PW91 run on cubic SnAuNi2 (No. 225) finished: near-Fermi-level density of states (DOS, window half-width ≈ 0.2 eV) = 0.514 states/eV per atom, mean Fermi speed = 6.802 10⁵ m/s
LDA run on rhombohedral PbSnPBi (No. 160), lattice parameters set to PbSnPSb values finished: near-Fermi-level density of states (DOS, window half-width ≈ 0.2 eV) = 0.351 states/eV per atom, mean Fermi speed = 6.705 10⁵ m/s
r2SCAN run on tetragonal NbTaCN (No. 123), -2.4% equibiaxial strain in (100) finished: near-Fermi-level density of states (DOS, window half-width ≈ 0.2 eV) = 0.380 states/eV per atom, mean Fermi speed = 9.026 10⁵ m/s, energy difference ΔE with respect to the unstrained lattice = 25.11 meV atom⁻¹, ⟨σ∥⟩ (tension positive) = -15.46 GPa
PBEsol run on tetragonal AlCuRbN2 (No. 115), +1% equibiaxial strain in (001) finished: near-Fermi-level density of states (DOS, window half-width ≈ 0.2 eV) = 0.553 states/eV per atom, degree of spin polarisation around EF = 22.42 %, maximum spin magnetic moment on a single atom = 0.216 Bohr magnetons, energy difference ΔE with respect to the unstrained lattice = 1.507 meV atom⁻¹, ⟨σ∥⟩ (tension positive) = 1.317 GPa
PBEsol run on monoclinic CoFeB2 (No. 11), uniaxial [001] strain of +4.5%, laterally clamped finished: near-Fermi-level density of states (DOS, window half-width ≈ 0.2 eV) = 0.668 states/eV per atom, degree of spin polarisation around EF = -66.08 %, maximum spin magnetic moment on a single atom = 1.142 Bohr magnetons, uniaxial tensile stress (negative in compression) = 16.45 GPa
PBEsol run on monoclinic CrMo2Hf (No. 10), +3.38% [010]/[100] shear strain finished: near-Fermi-level density of states (DOS, window half-width ≈ 0.2 eV) = 0.842 states/eV per atom, mean Fermi speed = 4.416 10⁵ m/s, energy difference ΔE with respect to the unstrained lattice = 4.495 meV atom⁻¹, shearing stress = 2.824 GPa
PBE run on hexagonal NbTaC2 (No. 187), pressure: 5 GPa finished: near-Fermi-level density of states (DOS, window half-width ≈ 0.2 eV) = 0.440 states/eV per atom, mean Fermi speed = 6.004 10⁵ m/s
PBEsol run on cubic titanium arsenide (No. 225), lattice parameters set to ZrAs values finished: near-Fermi-level density of states (DOS, window half-width ≈ 0.2 eV) = 0.963 states/eV per atom, mean Fermi speed = 3.721 10⁵ m/s, Hill-averaged shear modulus GH = 44.87 GPa, isotropic Young's modulus in the Voigt–Reuss–Hill (VRH) scheme = 107.8 GPa, elastic stiffness coefficient c11 = 138.8 GPa, elastic stiffness coefficient c12 = 20.85 GPa
r2SCAN run on cubic IrMo3 (No. 223) finished: near-Fermi-level density of states (DOS, window half-width ≈ 0.2 eV) = 1.136 states/eV per atom
SCAN run on hexagonal V2ScN2Cl (No. 187) finished: near-Fermi-level density of states (DOS, window half-width ≈ 0.2 eV) = 0.672 states/eV per atom
PBE run on TaIrCoNi (Pmmm) finished: near-Fermi-level density of states (DOS, window half-width ≈ 0.2 eV) = 0.639 states/eV per atom, mean Fermi speed = 2.755 10⁵ m/s, degree of spin polarisation around EF = -45.34 %, maximum spin magnetic moment on a single atom = 0.506 Bohr magnetons
rev-vdW-DF2 run on hexagonal zinc silicon nitride (No. 187) finished: near-Fermi-level density of states (DOS, window half-width ≈ 0.2 eV) = 0.438 states/eV per atom, mean Fermi speed = 3.371 10⁵ m/s
PBEsol run on D023 zirconium trialuminide, pressure: 5 GPa finished: near-Fermi-level density of states (DOS, window half-width ≈ 0.2 eV) = 0.265 states/eV per atom
PBEsol run on hexagonal Ti2SiGe (No. 187) (remark: doubtful) finished: near-Fermi-level density of states (DOS, window half-width ≈ 0.2 eV) = 0.485 states/eV per atom
PBE run on orthorhombic MoTi3CN (No. 44) finished: near-Fermi-level density of states (DOS, window half-width ≈ 0.2 eV) = 0.506 states/eV per atom
r2SCAN+rVV10 run on monoclinic MoVNbSc (No. 6), +2.25% [100] uniaxial strain finished: near-Fermi-level density of states (DOS, window half-width ≈ 0.2 eV) = 1.184 states/eV per atom, mean Fermi speed = 2.932 10⁵ m/s
SCAN run on rhombohedral Fe2BiLaO6 (No. 155) finished: near-Fermi-level density of states (DOS, window half-width ≈ 0.2 eV) = 0.330 states/eV per atom, degree of spin polarisation around EF = -35.33 %, maximum spin magnetic moment on a single atom = 3.787 Bohr magnetons
SCAN run on ZrCu2Ag (Fm-3m) finished: near-Fermi-level density of states (DOS, window half-width ≈ 0.2 eV) = 0.655 states/eV per atom, mean Fermi speed = 4.404 10⁵ m/s
WC run on tetragonal NiCoSi4 (No. 123), -4.5% equibiaxial strain in (001) finished: near-Fermi-level density of states (DOS, window half-width ≈ 0.2 eV) = 0.172 states/eV per atom
AM05 run on hexagonal molybdenum mononitride (No. 194), biaxially strained by +3% in the (0001) plane, cell otherwise fixed finished: near-Fermi-level density of states (DOS, window half-width ≈ 0.2 eV) = 0.441 states/eV per atom
PBEsol run on rock-salt scandium antimonide (No. 225) finished: near-Fermi-level density of states (DOS, window half-width ≈ 0.2 eV) = 0.185 states/eV per atom, mean Fermi speed = 6.923 10⁵ m/s, m.p. = 1859 K
AM05 run on tetragonal Al2Ga (No. 139), -1.6% [100] uniaxial strain (remark: doubtful: the k-mesh, or the interpolation on it, may be too coarse) finished: near-Fermi-level density of states (DOS, window half-width ≈ 0.2 eV) = 0.347 states/eV per atom, mean Fermi speed = 13.11 10⁵ m/s
PBEsol run on NiCu2Sn (Pmmn), on the lattice of AgCu2Sn finished: near-Fermi-level density of states (DOS, window half-width ≈ 0.2 eV) = 0.523 states/eV per atom
LDA run on monoclinic Sn5Ge3 (No. 8) finished: near-Fermi-level density of states (DOS, window half-width ≈ 0.2 eV) = 0.085 states/eV per atom
WC run on tetragonal Cd2SSe (No. 123) (remark: doubtful) finished: near-Fermi-level density of states (DOS, window half-width ≈ 0.2 eV) = 0.122 states/eV per atom
PBEsol run on monoclinic Sn4AgAu3 (No. 10) finished: near-Fermi-level density of states (DOS, window half-width ≈ 0.2 eV) = 0.367 states/eV per atom
revPBE run on orthorhombic Sn2AuSb2 (No. 41), +2% equibiaxial strain in (001) (remark: doubtful) finished: near-Fermi-level density of states (DOS, window half-width ≈ 0.2 eV) = 0.478 states/eV per atom
PBE run on rhombohedral ZnAu (No. 166) finished: near-Fermi-level density of states (DOS, window half-width ≈ 0.2 eV) = 0.301 states/eV per atom, mean Fermi speed = 10.84 10⁵ m/s
PBEsol run on trigonal Zr2HfN3 (No. 164) finished: near-Fermi-level density of states (DOS, window half-width ≈ 0.2 eV) = 0.301 states/eV per atom, polarization-averaged intraband plasma energy = 8.244 eV, basal-plane Drude plasma energy ħω_p = 8.352 eV, intraband plasma energy for polarisation parallel to the c axis = 8.023 eV, direction-averaged resistivity scaling figure of merit (ρ0λ) = 7.275 10⁻¹⁶ Ω m², product of resistivity and electron mean free path in the ab plane = 6.976 10⁻¹⁶ Ω m²
PBE run on WCrS6 (P4/mmm) finished: near-Fermi-level density of states (DOS, window half-width ≈ 0.2 eV) = 0.935 states/eV per atom, degree of spin polarisation around EF = 38.66 %, maximum spin magnetic moment on a single atom = 1.794 Bohr magnetons
rev-vdW-DF2 run on rhombohedral ZrBaO2 (No. 160), -1% [0001] uniaxial strain (remark: doubtful) finished: near-Fermi-level density of states (DOS, window half-width ≈ 0.2 eV) = 0.321 states/eV per atom
LAK run on orthorhombic AlCuAgPt (No. 47) finished: near-Fermi-level density of states (DOS, window half-width ≈ 0.2 eV) = 0.331 states/eV per atom, mean Fermi speed = 7.974 10⁵ m/s